Calculated properties

crystal  system  functional  remark  ⁷⁵As isotropic hyperfine coupling constant a_iso [MHz]  axial hyperfine interaction parameter b for ⁷⁵As (where A∥ = a + 2b) [MHz]
GaAs  vacancy–N defect pair (V(Ga)–N(As)), charge -2, spin 1/2, about C1 symmetry, nucleus: As with 4 Ga at 2.45 to 2.50 Å, 4.16 Å from the atom with the most spin  PBEsol on HSE06 geometries  the isotropic part lacks core polarization; in a test radical the isotropic part was over 25% off the all-electron value  19.4  15.3